Simulation summary

When Zr-site Al paired with Zr-site La in ordered Hf$_{0.5}$Zr$_{0.5}$O$_2$ [Pc] (polar orthorhombic phase, Hf and Zr in alternate (001) planes, charge -1, spin 1/2, about C1 symmetry, nucleus: O with 1 Al at 1.87 Å, 1 O at 2.09 Å, 1 Hf at 2.12 Å and 1 La at 2.46 Å, 2.09 Å from the atom with the most spin) is calculated with PBEsol on HSE06 geometries (remark: this charge is never the stable one), the ¹⁷O A$_{iso}$ is -50.5 MHz, the anisotropic ¹⁷O hyperfine coupling constant b (A∥ = a + 2b) is -63.9 MHz, the ¹⁷O quadrupolar coupling constant C$_Q$ is -5.76 MHz and the Voronoi spin population of the atom is 0.406 electrons.

When the reaction Ti(N(CH3)2)4* → Ti(CH3NCH2)(N(CH3)2)3* + H* on Si/Ti-terminated C54-TiSi2(131) (axes a < b < c) is calculated with RPBE//rev-vdW-DF2 (remark: this method puts whole depositions too far uphill), the reaction energy with each species adsorbed separately is -0.21 eV.

When Br + Al(CH$_3$)$_2$Cl → HBr + Al(CH$_2$)(CH$_3$)Cl (abstraction, gas phase) is calculated with PW6B95-D3(BJ)//ωB97X-D3(BJ), the ΔH$_{rxn}$ at 298 K is 50.7 kJ/mol.

We ran rev-vdW-DF2 on a single Pd adatom on a free monolayer of MoS2, with one top S in 16 missing (adsorbed without reacting with the surface) (remark: the same calculation in r2SCAN+rVV10 missed its lab check) and found that its adatom adsorption energy vs. free atom, sign chosen so that positive means bound is 4.20 eV.